DFT results

[r2SCAN, against HSE06's band edges] Bi2TeO6 in Cmce, Ti on Te's site: EA − EV = 1.00 eV, depth ΔE of the deepest defect level from the closer of Ec and Ev = 1.00 eV
[DFT-r2SCAN] Mn3Fe3Ga2 in P-4m2, #115: mean formation energy of a set of vacancies = 1.28 eV
[r2SCAN+U, at the ground state's structure] LaMgGa3O7 in Cmm2, #35: estimated depth of the Ce³⁺ 5d level below the conduction band edge = -0.36 eV
[DFT-r2SCAN] Cu2CoO5 in C2/c, #15: magnetic moment = 0.00 μ_B/atom
[DFT-r2SCAN] Ti2Nb3Mo4 in I4/mmm, #139, (112)-oriented surface: workfunction = 4.34 eV
[r2SCAN+rVV10] HgIn4As4Se in R3m, (11-20) surface: ionization potential = 5.24 eV
[the study of a defect in HSE06 (with r2SCAN+rVV10's lattice and size correction)] Bi2Se2S in Pnma, #62, tungsten substitutional on bismuth (W_Bi): distance of the deepest charge transition level from the closer band edge, calculated with HSE06 = 0.78 eV
[DFT-r2SCAN] Zr3Tc2Tl in P-3m1, #164, (0001)-oriented surface, slab: large: r²SCAN ΔE_ads(F) = -1.877 eV
[DFT-r2SCAN] AcPd2Al5 in Immm, #71, (001)-oriented surface: workfunction = 3.33 eV
[r2SCAN+U] Ni8Sn7Si(BO3)16 in R-3, #148: shear modulus μ = 94 GPa, elastic modulus (E) = 239 GPa
[r2SCAN+rVV10] Ba5Hf4S13 in I4/mmm, (001) surface: surface energy per unit area = 0.45 J m-2
[DFT-r2SCAN] μ-W6Fe7, (10-14)-oriented surface: surface energy per unit area = 3.09 J m-2